Simulation summary

| Formula | System | Method | Remark | Result |
|---|---|---|---|---|
| hydroxylated monoclinic HfO2(-111), with 2.3 terminal OH and 2.3 bridging OH per nm² | reaction Ru(dmbd)(CO)3 → Ru(dmbd)(CO)2* + CO (Ru(dmbd)(CO)3 = tricarbonyl(2,3-dimethylbutadiene)ruthenium), 1.31 nm² cell | r2SCAN+rVV10 | this method missed its lab check on barriers | barrier height measured from the adsorbed state 1.55 eV; ΔE‡ relative to the separated reactants 0.42 eV |
| bare TiN(100) | reaction C4H10O3P* + H2O → BuPO3H2 + OH* at a full inhibitor layer of butylphosphonic acid (bound by BuPO3H2 → PC4H10O3* + ½ H2; 5.6 per nm²), 1.78 nm² cell | rev-vdW-DF2//r2SCAN+rVV10 | r2SCAN+rVV10 missed its lab check on layers' densities and losses; a higher saddle may lie on the way; its electronic state is in doubt | barrier height measured from the adsorbed state 1.75 eV |